According to HSE06 hybrid DFT, SrMn15TeS15 (R3m) has a D_calc of 4.22 g/cc and an energy relative to the most stable decomposition products of 87 meV per atom.

According to r2SCAN meta-GGA, CuS6Zr3 (P31m) has an average volume per atom of 21.1 Å^3/atom.

According to r2SCAN meta-GGA, O6WY2 (P42/mnm) has an E_f of -3.23 eV/atom. As measured, O6WY2 (P2/c) has a formation enthalpy of -2929 kJ/mol.

According to r2SCAN meta-GGA, Au2C2W3 (P63/mmc) has a D_calc of 17.44 g/cc, an energy relative to the most stable decomposition products of 109 meV per atom, a crystal binding energy relative to isolated atoms of 6.56 eV/atom and a total DOS at the Fermi energy of 0.25 per eV per atom.